DFT results

We ran r2SCAN meta-GGA on Ti₂CuH₃ [P4/nmm] and found that its magnetization M is 0.0 Bohr magnetons per atom. We ran r²SCAN+U on Li2TiVO4 [P2/m] (remark: the magnetic order is undecided) and found that its magnetization M is 0.0 Bohr magnetons per atom. When Hg₃Cd₃Sb₄Se₁₂ [R3] is calculated with r2SCAN meta-GGA, the magnetization M is 0.0 Bohr magnetons per atom. When LiMgPd2Sb2 [I-42d] is calculated with r2SCAN meta-GGA, the magnetization M is 0.0 Bohr magnetons per atom. We ran r2SCAN meta-GGA on B2 TiTc and found that its magnetization M is 0.0 Bohr magnetons per atom. We ran r2SCAN meta-GGA on Rb₂SnO₂ [P2₁/m] and found that its magnetization M is 0.0 Bohr magnetons per atom. When Li₂FeInO₄ [Pm] is calculated with r²SCAN+U, the magnetization M is 0.0 Bohr magnetons per atom. When Na₂MgNi₃O₈ [R-3m] is calculated with r²SCAN+U, the magnetization M is 0.0 Bohr magnetons per atom. We ran r²SCAN+rVV10 on Pd₃AuTl₂Se [I4/mmm] and found that its magnetization M is 0.0 Bohr magnetons per atom. We ran DFT (PBEsol) on Pt₆In₂B [Fm-3m] and found that its magnetization M is 0.0 Bohr magnetons per atom. When LaPd2Al3 [P6/mmm] is calculated with r2SCAN meta-GGA, the magnetization M is 0.0 Bohr magnetons per atom. We ran HSE06 hybrid DFT on Rb₄ZnSbCl₃ [P4/nmm] and found that its magnetization M is 0.0 Bohr magnetons per atom. When Ti₂O₃(C₂O₄) [P2/m] is calculated with r²SCAN+rVV10, the magnetization M is 0.0 Bohr magnetons per atom. When NaCd3SbO6 [R-3c] is calculated with r2SCAN meta-GGA, the magnetization M is 0.0 Bohr magnetons per atom. When YBe₃Al₂ [Cmmm] is calculated with r2SCAN meta-GGA, the magnetization M is 0.0 Bohr magnetons per atom. We ran r²SCAN+rVV10 on ZnGe₂S₃ [P3m1] and found that its magnetization M is 0.0 Bohr magnetons per atom.